Crystal  Space group  Method  Total magnetic moment per atom [μB/atom]
Y2GaAl5  I4/mmm  DFT (r2SCAN)  0.0